HSE06 run on W2N in Pnnm (remark: doubtful: it includes the strain energy of another functional's geometry) finished: heat of formation = 0.00 eV per atom; vs experimental value: W2N (Fm-3m): formation enthalpy -71.9 kJ/mol, or -0.248 eV/atom
DD-r²SCANH run on monoclinic Mg₂Cd₂STe₃ in Cm, biaxial ε_∥ = -3.6%, (001) plane finished: calculated electronic band gap = 2.47 eV
PBEsol run on ε-CoSi, -1.2% [110] uniaxial strain finished: E(ε) − E(0) = 1.612 meV per atom, uniaxial tensile stress (negative in compression) = -4.098 GPa
PET-OMAD-S (machine-learned potential) run on tetragonal NaGaO₂ in I4̄2d finished: mean phonon thermal conductivity κ_ph at a temperature of 300 K = 6.959 W/(m·K), in-plane (⊥ c) lattice thermal conductivity at 300 K = 7.177 W/(m·K), lattice thermal conductivity in the c direction at 300 K = 6.525 W/(m·K), directionally averaged lattice thermal conductivity at 300 K without isotope scattering = 6.978 W/(m·K)
PBEsol+SOC run on cubic Au₇Ge in Fm3̄m finished: density of states within about 0.2 eV of the Fermi energy = 0.297 states/eV per atom
r²SCAN run on rhombohedral SnHfO₃ in R3̄c finished: hole effective mass (harmonic mean over directions) = 0.578 m₀, relative energy vs. the R3m polymorph = 105.4 meV per atom
PBEsol run on monoclinic Na₂Li₂Cd₂Se₃S in C2 finished: mean atomic volume = 22.7 Å^3/atom
GFN1-xTB (tight binding) run on tetragonal Ag₂ZnI₄ in I4̄ finished: incompressibility = 13 GPa
PBEsol run on CaMg2NSb in P4/mmm (remark: doubtful: the gap is so narrow that the bands may be crossed or inverted) finished: calculated electronic band gap = 0.05 eV
SOGGA run on Zr2AgCd in P4/mmm, on the lattice of Zr2AgZn (remark: doubtful) finished: density of states within about 0.2 eV of the Fermi energy = 1.021 states/eV per atom
SevenNet-l3i5 (machine-learned potential) run on tetragonal Cs₂PdCuCl₆ in I4/mmm finished: mean atomic volume = 28.6 Å^3/atom
r²SCAN run on tetragonal CaCd₂Ag₂ in I4/mmm, cell parameters taken from CaAu₂Ag₂ finished: density of states within about 0.2 eV of the Fermi energy = 0.437 states/eV per atom, Drude plasma energy ħω_p averaged over directions = 6.570 eV, Drude plasma frequency for light polarized in the basal plane = 6.414 eV, ħω_p,c = 6.870 eV, orientation-averaged ρλ product = 10.78 10⁻¹⁶ Ω m², basal-plane ρλ = 11.15 10⁻¹⁶ Ω m²